DFT (PBEsol) predicts that neutral V_Br in K3OBr [#127] (30 atoms/cell) (remark: doubtful: the moment doesn't fit the electron count, so bands are partly filled on this k-mesh) has a total spin magnetic moment of the cell of 0.889 Bohr magnetons and a largest atomic spin magnetic moment of 0.010 Bohr magnetons.

DFT (PBEsol) predicts that neutral V_P (site 3 of 4) in TaNb5As2P4 [#1] (48-atom cell, chemical potentials of the pure elements) has an energy of formation of 4.6 eV.

Measurements on undoped Y2O3 (Ia-3) find a band gap of 5.6 eV (approximate). hybrid DFT (HSE06) predicts that Ti_Y in hexagonal Y2O3 [#164] (1 out of 18) has a calculated largest gap near EF of 3.285 eV, a calculated ε(lowest unoccupied) − ε(highest occupied) of 1.655 eV, a total spin magnetic moment of the cell of 1 Bohr magnetons and a largest atomic spin magnetic moment of 0.890 Bohr magnetons.

DFT (r2SCAN) gives Y2Mg3Si2 [#2] an a of 4.236 angstrom, a unit cell dimension b of 5.668 angstrom, a c of 7.005 angstrom, a density ρ of 3.298 g/cm³, a mean distance to the closest neighbouring atom of 2.715 angstrom and an avg. NN distance (Si) of 2.398 angstrom.

hybrid DFT (HSE06) gives the (101) facet of La2Ta2O5Se2 [#139] (thickness t = 12.0 Å) a calculated bandgap energy of 0.0 eV.

DFT (PBEsol) predicts that Ti2Mo3 [#166] has a V/N of 15 Å^3/atom.

LDA+U gives the (110) facet of VGeO4 [#109] (thickness t = 4.4 Å) a largest atomic spin magnetic moment of 1.002 Bohr magnetons.

r2SCAN+rVV10 predicts that a neutral H interstitial in Hf2TiSnS8 [P3m1] (36-atom cell, from the pure elements) has an energy of formation of 0.9 eV.

AM05 predicts that SrSnSeS [#8] (remark: doubtful: it includes the strain energy of another functional's geometry) has a formation enthalpy of -1.3 eV per atom.

PET-OMat-S (machine-learned potential) gives a neutral Cu vacancy (next to 10 Cu) in CaCu11Si [P-1] (26-atom cell, from the pure elements) an energy of formation of 1.1 eV.

rev-vdW-DF2 predicts that Re_Sb (site 2 of 3) in SbTe [#164] (1 out of 18) has a substitution energy of 1.8 eV.

DFT (LDA) predicts that the (110) surface of HgSnBi2 [Fm-3m] (13.5 Å film) (remark: doubtful: it includes the strain energy of another functional's geometry) has a surface energy per unit area of 0.4 J/m².

r2SCAN+SOC predicts that the (001) surface of Ti2Pt3 [Cmcm] (4.6 Å film) has an electronic density of states near the Fermi level (within about 0.2 eV) of 0.704 states/eV per atom.

r2SCAN+SOC gives the (100) surface of CsCdInP2 [C2/m] (6.8 Å film) an E_vac − E_CBM of 2.4 eV.

AM05 predicts that MoWTl2O8 [#71] has a calculated bandgap energy of 0.0 eV.

DFT (PBEsol) gives a (110)-cut slab of YScAgCu (thickness of about 10 Å, with substitution of the outermost Y by La) a mean distance to the closest neighbouring atom of 2.756 angstrom, a thickness excluding van der Waals radii of 8.353 angstrom and a substituent–host NN distance in the slab of 2.902 angstrom.

DFT (LDA) predicts that neutral Au_Ca in CaAu2GaGe [#129] (30-atom cell, chemical potentials of the pure elements) (remark: doubtful: it includes the strain energy of another functional's geometry) has an energy of formation of 4.0 eV.

HSE03 predicts that neutral Vac_F (site 2 of 3) in a sheet of MgV2O2F8 (26 atoms/cell) (remark: doubtful) has an E_vac − E_CBM of 6.9 eV.

hybrid DFT (HSE06) predicts that the (11-20) surface of Co6PdNi [P3m1] (6.3 Å film) (remark: doubtful: the cells may be in different spin or electronic states, so their differences needn't come from the stated change) has a magnetic moment of 1.7 μ_B/atom.

hybrid DFT (HSE06) gives the (001) surface of TiV2Si6 [C222] (19.1 Å film) a vacuum work function of 4.2 eV.

DFT (PBEsol) gives a neutral Mg vacancy (next to 2 Mg and 6 Zn) in Mg4Zn3 [R-3] (28-atom cell, Zn-rich) an energy of formation of 0.1 eV.

PBEsol+DMFT predicts that a two-dimensional (2D) nanosheet of VPtS2Se2 [#12] (1-layer) has a calculated bandgap energy of 0.0 eV.

DFT (r2SCAN) gives the (11-20) surface of AuIn4Sb [R-3m] (4.6 Å film) a surface energy per unit area of 0.5 J/m².

hybrid DFT (HSE06) predicts that Se substituting for I (2-fold site) in Cd3SbClI2 [Pm] (1 in 8) has a calculated largest gap near EF of 1.024 eV and a calculated ε(lowest unoccupied) − ε(highest occupied) of 0.000 eV.

DFT (LDA) predicts that VNiGa [#194] has an electronic density of states near the Fermi level (within about 0.2 eV) of 1.031 states/eV per atom.

DFT (PBEsol) predicts that the (100) facet of Rb2AgPS4 [#2] (thickness t = 11.5 Å) has a surface energy per unit area of 0.3 J/m².

PET-MAD-S 1.6 (machine-learned potential) gives a neutral Ag vacancy in Mg6Ag2Ga [P-3m1] (36-atom cell, from the pure elements) an energy of formation of 0.9 eV.

GAM predicts that a two-dimensional (2D) nanosheet of VPt3S3Se5 [#8] (1-layer) has a largest atomic spin magnetic moment of 1.461 Bohr magnetons.

hybrid DFT (HSE06) predicts that Hf3Ir5B2 [#127] has an electronic density of states near the Fermi level (within about 0.4 eV) of 0.199 states/eV per atom.

DFT (r2SCAN) predicts that In_Al in CaMgPt2Al2 [#164] (1 out of 12) has a substitution energy of 0.5 eV.

hybrid DFT (HSE06) predicts that Mg_Na (site 3 of 3) in Na3InCl6 [#146] (1 out of 9) has a substitution energy of 0.6 eV.

DFT (r2SCAN) predicts that Cu3AuIn5Sn3 [#8] has a formation enthalpy of -0.1 eV per atom.